Simulation summary

We ran RPBE ΔSCF on r2SCAN+rVV10 geometries on a C atom (in C5H5; bonded to H and 2 C, and to 2 Ru of the surface) of the adsorbed product of the step RuCp2 → Ru(C5H5)* + C5H5* on clean Ru(0001) (coverage = 0.99/nm2) (remark: its lab check passed, but had no case like this; the product may have lower forms) and found that its C 1s core-electron binding energy (CEBE) from EF on a scale anchored to one measured line is 284.49 eV.
We ran ωB97M-V//ωB97X-D3(BJ) on the gas-phase ion-pair formation e⁻ + FeF(CO)4 → FeF(CO)3⁻ + CO⁺ + e⁻ (remark: not checked against measurements; the double hybrid and the other functionals disagree; spin-contaminated) and found that its thermodynamic threshold (T = 0 K) is 12.71 eV.
When the recoil ejection of Cl from the surface of initially clean Cu(111) with 4.6 Cl atoms added per nm² (outermost Cl atom with 3 Cl-Cu bonds to the surface, recoil along the outward surface normal, 0.66 nm² cell, 0 K) is calculated with PBEsol on r2SCAN geometries (remark: the same calculation in r2SCAN missed its lab check on differences between elements' cohesive energies), the energy to remove a neutral Cl atom to infinity without relaxation is 3.67 eV.
We ran DFT-PBEsol on Pd on Ta(100) in pseudomorphic registry (remark: the same calculation in r2SCAN+rVV10 missed its lab check on wetting) and found that its ΔE per atom for adding monolayer 1 from unstrained bulk metal (< 0 for wetting) is -1.38 eV, its film growth energy per atom for monolayer 2, referenced to the relaxed bulk metal is -0.27 eV, its film growth energy per atom for monolayer 3, referenced to the relaxed bulk metal is 0.21 eV, its Δγ = (EML/sub − E_sub − N E_bulk)/A is -2.05 J/m², its Eb(1 ML) = (E_slab + N E_atom − EML/slab)/N is 5.82 eV and its energy of the substrate-capped first monolayer relative to the uncapped overlayer, per film atom is 1.63 eV.